{"compound": "amorphous Al2O3 bearing 7.2 OH groups per square nanometer", "system": "surface Al atom (bonded to 4 O, and to N of the adsorbate; 1.0 Å below the adsorbate-free surface's top heavy atom) beside intact adsorbed Ta(NMe2)5, coverage 0.45 × 10¹⁴ cm⁻²", "method": "PBEsol ΔSCF on r2SCAN+rVV10 geometries", "remark": "its lab check passed, but had no case like this; one small patch, and a learned potential made the glass; the surface is metastable, as it has a lower form; partly dissociated, with a bond stretched by over 18%; its calibration, in a metal, may not carry over; at best metastable, as a reacted form is lower; a bond of the surface opens", "core-level Al 2p3/2 binding energy (from the vacuum level of the adsorbate-free surface, calibrated to one measured line) [eV]": 79.10}
{"compound": "zinc-blende SiGe", "space_group": "F-43m", "system": "interstitial O next to interstitial O, an ordered alloy, charge 0, Cs symmetry, atom: the other of the defect's two O, with 1 Si and 1 Ge as neighbours", "method": "DFT (r2SCAN)", "single-atom (Einstein) wavenumber (stiffest axis, with all other atoms held) [cm-1]": 824, "single-atom (Einstein) wavenumber (middle axis, with all other atoms held) [cm-1]": 462, "single-atom (Einstein) wavenumber (softest axis, with all other atoms held) [cm-1]": 172}
{"compound": "fluorinated (-111) facet of m-HfO2 carrying 18.3 F per square nanometre", "system": "reaction Hf(PMe3)* + PMe3(g) → Hf(PMe3)2* at a top Hf atom (originally bonded to 6 F; already out on the surface, 6.3 Å from its lattice site), restructured surface, 1.31 nm² supercell", "method": "HSE06-D3(BJ)//r2SCAN+rVV10", "remark": "not checked against measurements; a state may be metastable; the surface has many rebuilt forms, and lower ones may exist; the surface is metastable, as it has a lower form", "reaction energy of the ligand's uptake [eV]": -1.49}
{"compound": "cubic BAs", "system": "Mn_B, overall spin moment 3 μB when the defect charge is +1, 4 μB when it is 0", "method": "DD-r2SCAN", "remark": "may be a broken-symmetry spin state; such values missed their lab check", "relaxation energy (charge +1, from the geometry of charge 0) [eV]": 0.07, "Huang Rhys factor (charge +1, from the geometry of charge 0)": 3.3, "effective phonon energy (charge +1, along the +1/0 configuration coordinate) [meV]": 20, "relaxation energy (charge 0, from the geometry of charge +1) [eV]": 0.08, "Huang Rhys factor (charge 0, from the geometry of charge +1)": 3.7, "effective phonon energy (charge 0, along the +1/0 configuration coordinate) [meV]": 22}
{"compound": "wurtzite AlN", "space_group": "P63mc", "system": "Na on Al's site, charge -1, spin 1/2, about Cs symmetry, nucleus: Al with 4 N at 1.88 to 1.90 Å, 4.57 Å from the atom with the most spin, mean of 2 alike", "method": "hybrid DFT (HSE06)", "remark": "the isotropic part lacks core polarization", "isotropic ²⁷Al hyperfine coupling a [MHz]": 0.56, "axial ²⁷Al hyperfine coupling b (A∥ = a + 2b) [MHz]": 1.36}
{"compound": "a free-standing (001) film of 6 cation layers cut from monoclinic (P21/c) Hf0.5Zr0.5O2", "system": "Hf and Zr in alternate planes, 2×1 cell, bare, doped with 1 Zn for Hf and 1 O vacancy per 53 Å² cell, dopants in the middle layers", "method": "r2SCAN+rVV10", "remark": "not checked against measurements; its sign can depend on which middle layer the dopants took", "change on doping in the vacuum-level step (face with the higher vacuum level before doping minus face with the lower vacuum level before doping) [eV]": 0.26}
{"compound": "the aqueous cleavage of the W-O bond of WO2(OH)-OWO2OH (a cluster model of WO3) by H3PO4", "system": "4 further explicit waters, etchant at 1 mol/L, a path on which the metal first binds the new group", "method": "r2SCAN-D4/SMD//B3LYP-D4", "remark": "this method missed its lab check; the vibrations don't confirm a saddle; includes the metal's uptake of water; the metal may hold too few waters; forms with a further bridge, which can be much lower, were left out", "Gibbs energy of the first transition state relative to the separated reactants (W-O forms, 25 °C) [kJ/mol]": -21.7}
{"compound": "reaction of aqueous HF with Si(SiH3)3-H (a cluster model of silicon) that breaks the Si-H bond", "system": "explicit solvation by 6 further H2O, 1 mol dm⁻³ etchant, by an associative mechanism", "method": "PBE0-D3(BJ)/SMD//B3LYP-D4", "remark": "this method missed its lab check; in ωB97M-V/SMD it lies below a neighboring minimum, so is no barrier from that side", "Gibbs energy of the first transition state relative to the separated reactants (Si-F forms and 2 H transfers, 25 °C) [kJ/mol]": 74.1}
{"compound": "the reactant complex of the gas-phase protolysis Mo(OH)3F3 + H2O → Mo(OH)4F2 + HF", "system": "singlet", "method": "PBE0-D3(BJ)//ωB97X-D3(BJ)", "remark": "not checked against measurements", "enthalpy at 298 K relative to the separated reactants [kJ/mol]": -48.7}
{"compound": "H_i defect in amorphous In-Ga-Sn oxide, cation ratio In:Ga:Sn = 4:1:1", "system": "E_F at CBM, ½H2 as reference state, 155-atom structure no. 4", "method": "HSE06 (relaxed in HSE06)", "remark": "a learned potential made the glass; the activation energy is too high, to judge by measurements on In-Ga-Zn oxides", "lowest formation energy plus long-range migration barrier (charge +1) [eV]": -0.02}
{"compound": "interstitial O near the interface of amorphous HfO2 on amorphous Al2O3", "system": "5.1 Å into the amorphous Al2O3 from interface 2, bonded to 2 O at charge +2, bonded to 3 Al at charge -2", "method": "hybrid DFT (HSE06)", "remark": "one site in one model; the defect moves or rebonds away from this site; its depth differs with its charge; this method missed its lab check", "effective correlation energy U (charge +1) [eV]": -0.48, "effective correlation energy U (charge 0) [eV]": 1.53}
{"compound": "a Ga dangling bond (backed by three N) near the interface of HfO2 on GaN(0001)", "system": "0.7 Å into the GaN from interface 1, the Ga face, (0001), of GaN against HfO2, total charge 0, reaction: Ga• + H2 → Ga-H + H", "method": "LC-ωPBE", "remark": "one path at one site in one model; not checked against measurements", "reaction energy from separated reactants to separated products [eV]": 0.88}
{"compound": "near-interface Si dangling bond (back bonds: 2 Si, 1 O) in SiO2 on Si(001)", "system": "1.2 Å into the Si from interface 1, total charge 0, reaction: Si-H + HCl → Si-Cl + H2", "method": "HISS", "remark": "one path at one site in one model; not checked against measurements", "reverse barrier [eV]": 2.36}
{"compound": "TaAl3", "space_group": "I4/mmm", "system": "D022 structure, in uniaxial strain normal to (100), lateral lattice held", "method": "DFT (PBEsol)", "remark": "not checked against measurements; in r2SCAN an instability sets in before the peak", "ideal strength in uniaxial strain (first peak of the true stress) [GPa]": 29.3, "engineering tensile strain at the peak stress [%]": 27}
{"compound": "surface step NH2* + O* → NH* + OH* on the Al-terminated (110) surface of D0_23 ZrAl3", "method": "rev-vdW-DF2", "remark": "this method missed its lab check", "activation barrier from the separately adsorbed reactants [eV]": 1.33}
{"compound": "uncoated θ-TaN(0001) whose outermost layer is Ta", "system": "ordered monolayer of the phosphonic acid C18H39O3P (R-PO(OH)2 → RPO3H* + ½ H2, R = octadecyl), 3.36 molecules/nm², 1 per cell", "method": "rev-vdW-DF2", "remark": "not checked against measurements; the uncoated surface has a lower, rebuilt form; a packing that reacted further is lower, so the layer may not last", "reaction energy per molecule (from the uncoated surface and the gas, negative if favourable) [eV]": -4.35, "reaction energy per area (from the uncoated surface and the gas, negative if favourable) [eV/nm²]": -14.6}